rev-vdW-DF2 predicts that CH2N* → HCN* + H* over the clean Al-terminated D023-ZrAl3(110) surface (remark: not checked against measurements) has a reaction energy (each species adsorbed separately) of 0.66 eV.

RPBE//rev-vdW-DF2 predicts that CH3CH(CH2)CH3 ligand loss from Al(CH3CH(CH2)CH3)F* to give AlF* and CH3CH(CH2)CH3* on the Al-terminated (100) surface of NiAl (remark: this method puts whole depositions too far uphill) has a reaction energy (each species adsorbed separately) of -0.36 eV.

optB88-vdW//rev-vdW-DF2 predicts that the reaction H2* → 2 H* on Ru(10-15) precovered with 1.8 chd per nm² (1.69 nm² cell, chd: 1,3-cyclohexadiene) (remark: not checked against measurements; an adsorbed state may be short-lived; it may split as it lands) has a reaction energy (each species adsorbed separately) of -0.68 eV.

RPBE//rev-vdW-DF2 predicts that the reaction Rh(hfac)(CO)* → Rh(hfac)* + CO* on Rh(100) (hfac: hexafluoroacetylacetonate) (remark: this method puts whole depositions too far uphill; a bond is so stretched that an adsorbate may be little more than its pieces) has a reaction energy (each species adsorbed separately) of 0.26 eV.

r²SCAN+rVV10 predicts that the reaction C2H5* + H* → C2H6(g) (recombinative desorption) at two bonded surface atoms (In-C2H5 and N-H) on otherwise clean (10-10)-oriented InN surface (surface supercell of 1.61 nm²) (remark: not checked against measurements) has a reaction energy (to the separated products) of 1.69 eV, a reaction energy (to the adsorbed products, before desorption) of 1.29 eV and a desorption energy of the gaseous product of 0.40 eV.

optB88-vdW//rev-vdW-DF2 predicts that the SiH3Cl* → SiH3* + Cl* step on IrSi(011) with Si termination, axes b < a < c, and 5.1 F per nm² preadsorbed (A = 1.57 nm²) (remark: not checked against measurements; it may split as it lands) has a reaction energy (each species adsorbed separately) of -0.65 eV.

r²SCAN+rVV10 gives the reaction Al-O + HF → Al-F + H-O of one molecule with one Al-O bond in glassy LaAlO3 (local geometry of one site picked for a low-energy final state: 1.76 Å bond from the attacked Al (4 O ligands) to the leaving O (bound to 2 Al and 1 La, angles to the bond 95° and 121°)) (remark: this method missed its lab check on reaction energies; a learned potential made the glass; other bonds change too; the search is unsure in glasses with a metal; the molecule falls apart with no barrier; the attacked bond doesn't fully break) a reaction energy (from the free gas and the empty glass, negative if favourable) of -2.16 eV.

ωB97M-V//r²SCAN+rVV10 predicts that the reaction O-Sb(NMe2)2* + H → O-Sb(NMe2)* + HNMe2 (ligand's removal by a hydrogen atom; following O-H* + Sb(NMe2)3 → O-Sb(NMe2)2* + HNMe2; the grafted Sb is bonded to one O of the surface) on α-cristobalite SiO2(101) with 4.9 single silanols per nm² (1.63 nm² cell) (remark: not checked against measurements) has a reaction energy (from the separated reactants to the separated products) of -1.49 eV.

RPBE//rev-vdW-DF2 predicts that the reaction CH2CHCH2* → CH2CHCH* + H* on Al/Rh-terminated RhAl(110) precovered with 4.0 Al(CH3) per nm² (1.01 nm² cell) (remark: not checked against measurements) has a reaction energy (each species adsorbed separately) of 0.69 eV.

r²SCAN+rVV10//rev-vdW-DF2 predicts that AlH(CH3)F* dissociation into AlHF* and CH3* on the Al/Ru-terminated RuAl(110) surface (remark: this method puts whole depositions too far uphill; the slab's lower magnetic state isn't used) has a reaction energy (each species adsorbed separately) of -0.33 eV.

rev-vdW-DF2 gives the surface step MoCl5* + SiCl3* → MoCl4* + SiCl4* at MoSi2(110) in its tetragonal phase with mixed Mo/Si termination (remark: this method puts whole depositions too far uphill) a reaction energy (each species adsorbed separately) of -0.06 eV.

rev-vdW-DF2 predicts that the decomposition CHCHCHCC* → CHCHCH* + C2* on CuAl(001) in its η2 phase (Al/Cu-terminated, axes b < c < a) (remark: not checked against measurements; the surface itself rearranges) has a reaction energy (each species adsorbed separately) of 0.33 eV.

r²SCAN+rVV10//rev-vdW-DF2 predicts that the reaction Ni(tmeda)* → Ni* + tmeda* on Si-terminated NiSi2(111) precovered with 15.6 Ni per nm² (1.15 nm² cell, tmeda: tetramethylethylenediamine) (remark: this method puts whole depositions too far uphill) has a reaction energy (each species adsorbed separately) of -0.04 eV.

optB88-vdW//rev-vdW-DF2 predicts that the dissociation of adsorbed cyclo[CH(SiI)CHCHCHCH] into adsorbed Cp and SiI on the Si-terminated C49-TiSi2(021) surface (lattice parameters a < c < b) (remark: not checked against measurements) has a reaction energy (each species adsorbed separately) of -0.01 eV.

RPBE//rev-vdW-DF2 predicts that SiI2OCH(CH3)2* dissociation into CH3CH(CH3)O* and SiI2* on the Si/Ti-terminated Ti5Si3(0001) surface (remark: not checked against measurements; the program warned about an electronic state) has a reaction energy (each species adsorbed separately) of -0.90 eV.

r²SCAN+rVV10//rev-vdW-DF2 predicts that HfNBr3(ads) → HfBr3(ads) + N(ads) on HfN(100) (Hf/N termination) (remark: this method puts whole depositions too far uphill) has a reaction energy (each species adsorbed separately) of 2.82 eV.

r²SCAN+rVV10//rev-vdW-DF2 predicts that the reaction Al(hfac)(CH3)* → Al(hfac)* + CH3* on Al/Cu-terminated θ-CuAl2(101) (hfac: hexafluoroacetylacetonate) (remark: this method puts whole depositions too far uphill) has a reaction energy (each species adsorbed separately) of 0.44 eV.

rev-vdW-DF2//r²SCAN+rVV10 predicts that the etch step *WCl2 + *Cl → WCl3(g) (the W is an adatom, and takes Cl from the terrace) on W(110) with a terrace Cl coverage of 0.9 nm⁻² (cell area 1.13 nm²) (remark: not checked against measurements; its electronic state is in doubt) has a reaction energy (to the adsorbed products, before desorption) of 0.91 eV.

rev-vdW-DF2 on r²SCAN+rVV10 geometries gives the reaction Si-CH3 + H2S → Si-SH + CH4 of one molecule with one Si-CH3 bond in porous carbon-doped oxide (SiCOH) with a methyl-to-silicon ratio of 2:3 (Si27C18O45H54 supercell) (at a typical Si–C linkage of 1.84 Å, target Si bonded to 3 O and 1 C, leaving C to 3 H and 1 Si, with Si–C–X angles of 110°, 111° and 111°) (remark: the same calculation in r2SCAN+rVV10 missed its lab check on reaction energies; the glass is a bond-switching model) a reaction energy (from the free gas and the empty glass, with the by-product removed to the gas, negative if favourable) of -0.61 eV.

RPBE//rev-vdW-DF2 gives HCOOH* dissociation to COOH* + H* on N(CH3)2/Mo(110) with 2.7 N(CH3)2 species/nm² (A = 1.12 nm²) (remark: not checked against measurements) a reaction energy (each species adsorbed separately) of -0.86 eV.

ωB97M-V//r²SCAN+rVV10 predicts that the etch step *Al + *OH + HF(g) + H2O(g) → *Al-F + H2O(g) + H2O(g) (HF turning OH into H2O, with H2O as the proton's relay) on hydroxylated α-Al2O3(0001) surface (15.3 bridging OH/nm²) (cell area 1.37 nm²) (remark: not checked against measurements; a surface atom is also pulled from its site) has a reaction energy (from the separated reactants to the separated products) of 1.95 eV and a reaction energy (from the separated reactants to the adsorbed products, before desorption) of -0.03 eV.

RPBE//rev-vdW-DF2 predicts that the surface reaction Ta(CH3)NCl2(ads) → Ta(CH3)Cl2(ads) + N(ads) on ε-TaN(10-11) with N termination (remark: this method puts whole depositions too far uphill) has a reaction energy (each species adsorbed separately) of 0.75 eV.

RPBE//rev-vdW-DF2 predicts that the reaction CH3* → CH2* + H* on Si-terminated PtSi(011) (axes b < a < c) precovered with 3.8 CH3 per nm² (A = 1.58 nm²) (remark: not checked against measurements) has a reaction energy (each species adsorbed separately) of 0.88 eV.

rev-vdW-DF2 gives Si3H8(ads) → SiH3SiH2(ads) + SiH3(ads) on Mo3Si(110) (Si termination, Br precoverage 7.4 nm⁻²) (A = 1.35 nm²) (remark: not checked against measurements; it may split as it lands; the layer rearranges into a higher form than its reference, and a lower one may exist; an adsorbed state may be short-lived) a reaction energy (each species adsorbed separately) of 0.66 eV.

optB88-vdW//rev-vdW-DF2 predicts that Mo(NH3)P(PF3)3* dissociation to MoP(PF3)3* + NH3* on β-Mo2N(001) (Mo/N termination) (remark: this method puts whole depositions too far uphill; the program warned about an electronic state) has a reaction energy (each species adsorbed separately) of -0.96 eV.

RPBE//rev-vdW-DF2 gives the reaction Sc(cyclo[C(CH2)CHCHCHCH])(MeCp)* → Sc(MeCp)* + cyclo[C(CH2)CHCHCHCH]* on Sc/Si-terminated ScSi(010) (axes c < a < b) (remark: this method puts whole depositions too far uphill) a reaction energy (each species adsorbed separately) of 0.45 eV.

r²SCAN+rVV10//rev-vdW-DF2 gives CHCHCHC* + O* -> CCHCHC* + OH* on Ir (100) (remark: not checked against measurements) a reaction energy (each species adsorbed separately) of -0.34 eV.

r²SCAN+rVV10 gives the reaction Ga(CH3)3(g) → Ga(CH3)2* + CH3* (dissociative adsorption; Ga(CH3)2 goes to the N atom and CH3 to the Al atom) at two top atoms that face each other across a trough (bare Al and bare N) on unpassivated clean AlN(10-10) surface (surface supercell of 1.23 nm²) (remark: not checked against measurements) a reaction energy (from the separated reactants to the product) of -2.55 eV.

r²SCAN+rVV10 predicts that the reaction B-N + HBr → B-Br + H-N of one molecule with one B-N bond in trigonally bonded (sp²) a-BN (lowest identified by screening such bonds) (remark: this method missed its lab check on reaction energies; the glass is a bond-switching model) has a reaction energy (from the free gas and the empty glass, negative if favourable) of -2.03 eV.

r²SCAN+rVV10//rev-vdW-DF2 gives cleavage of SiF4* into SiF3* and F* on CsCl-structured RuSi(110) with Ru/Si termination and 3.1 preadsorbed Cl per nm² (A = 0.97 nm²) (remark: not checked against measurements) a reaction energy (each species adsorbed separately) of -0.36 eV.

rev-vdW-DF2//r²SCAN+rVV10 predicts that the reaction Cl* + H* → HCl(g) (recombinative desorption) at facing atoms of two dimer rows (Ge-Cl and Sn-H) on otherwise adsorbate-free Ge(001)-(2×1) (surface supercell of 2.56 nm²) (remark: not checked against measurements) has a reaction energy (to the separated products) of 0.97 eV, a reaction energy (to the adsorbed products, before desorption) of 0.66 eV and a desorption energy of the gaseous product of 0.31 eV.

r²SCAN+rVV10//rev-vdW-DF2 predicts that the reaction H2* → 2 H* on Si-terminated Mo5Si3(110) (remark: not checked against measurements) has a reaction energy (each species adsorbed separately) of -1.17 eV.